## Ga7AlTe2Se6 (space group P3m1), +2% uniaxial strain along [1-100]
GLLB-SC results
m_h* (harmonic average over directions): 0.343 m₀

## La3Ag2NiSn3 intermetallic (space group P-62m, No. 189)
HSE06 results
ΔE_f: -0.62 eV per atom

## brownmillerite Sr2In2O5 (space group Ima2)
B1WC results
calculated minimum direct band gap: 2.178 eV

## MgPb3S4 (magnesium lead sulfide) (space group C2/m, No. 12), ε_biax = -1% in the (001) plane
r2SCAN results
V/N: 24.2 A^3/atom

## beta-Mg2P2O7
HSE06+BSE results
real part of the complex refractive index at 589 nm with excitonic effects: 1.669
lab value: Mg2P2O7 (monoclinic, P21/c): refractive index 1.604 (at 589 nm, anisotropic crystal)

## S5 Se1 W2 Zr1 (space group Cm, No. 8), with the lattice vectors of ZrHf2SeS5
rev-vdW-DF2 results
calculated energy band gap: 0.00 eV

## AgVO3 (silver vanadium oxide) (space group C2/m, No. 12)
PBEsol+DMFT results
maximum long-time d-shell magnetic moment in the paramagnetic phase: 0.016 μB
max. d-shell μ_inst: 1.490 μB

## CoPtNi2Si5 (space group P3m1)
OFR2 results
calculated energy band gap: 0.00 eV

## KNa2P (potassium sodium phosphide) (space group R3m, No. 160)
HLE16 results
remark: doubtful
m_h* (harmonic average over directions): 0.977 m₀

## SiSn (space group P3m1)
r2SCAN+SOC results
ΔE_f: 0.17 eV per atom

## V4O9 (space group Pnma)
r2SCAN results
remark: doubtful: the average over energy may be far from the value at the Fermi level itself, and can even change the other way
near-Fermi-level density of states (DOS, window half-width ≈ 0.4 eV): 0.170 states/eV per atom

## ScSb2 (space group P4/nmm)
r2SCAN results
C33: 125.0 GPa
C44: 1.46 GPa
maximum phonon frequency at Γ (simulation cell): 204.9 cm^-1
Poisson's ratio (Hill): 0.392
polycrystalline longitudinal elastic wave velocity v_l: 3.782 km/s
transverse elastic wave velocity in the polycrystal: 1.595 km/s

## NbMnRuGa intermetallic (space group F-43m, No. 216), ε_biax = -4.5% in the (001) plane
PBEsol results
orbital part of the moment on the most strongly magnetic element: 0.034 μB
energy relative to the unstrained structure: 53.43 meV atom⁻¹
avg. in-plane stress (+ = tension): -13.38 GPa

## ZrTiSe4 (zirconium titanium selenide) (space group P2/m, No. 10)
r2SCAN+rVV10 results
remark: doubtful: the gap is so narrow that the bands may be crossed or inverted
calculated minimum direct band gap: 0.250 eV

## Fe6TlSn intermetallic (space group P4/mmm, No. 123), FM ordering
PBEsol results
ΔE_f: 0.23 eV per atom

## HfSe3 (hafnium selenide) (space group P21/m, No. 11), -1.5% [010] uniaxial strain
rev-vdW-DF2 results
near-Fermi-level density of states (DOS, window half-width ≈ 0.2 eV): 0.158 states/eV per atom
energy relative to the unstrained structure: 2.261 meV atom⁻¹
uniaxial normal stress (compression negative): -1.756 GPa

## I1 Na1 O2 (space group C2/c, No. 15)
HSE06 results
electron effective mass: 0.48 m₀

## C7H7NO2S4 (space group P21/c), at 3 GPa
PBEsol+D3(BJ) results
remark: doubtful
m_h* (harmonic average over directions): 4.881 m₀

## TiMo2 intermetallic (space group Fd-3m, No. 227)
EAM (force field) results
V/N: 17.6 A^3/atom

## FePdSe4 (iron palladium selenide) (space group R-3, No. 148)
HSE06 results
remark: doubtful: it includes the strain energy of another functional's geometry
ΔE_f: -0.18 eV per atom

## Pb1 S1 Sn1 Te1 (space group P2/m, No. 10)
vdW-DF3-opt1 results
remark: doubtful: it includes the strain energy of another functional's geometry
ΔE_f: -0.45 eV per atom

## Mo4WAl intermetallic (space group C2/m, No. 12), ε_biax = -1% in the (001) plane
PBEsol results
near-Fermi-level density of states (DOS, window half-width ≈ 0.2 eV): 0.555 states/eV per atom
energy relative to the unstrained structure: 4.236 meV atom⁻¹
avg. in-plane stress (+ = tension): -4.570 GPa

## tetragonal Y2Ge2O7
OFR2 results
remark: doubtful: it includes the strain energy of another functional's geometry
ΔE_f: -2.69 eV per atom

## C42H24N16Se2 (space group P-1, No. 2)
optB86b-vdW results
near-Fermi-level density of states (DOS, window half-width ≈ 0.4 eV): 0.070 states/eV per atom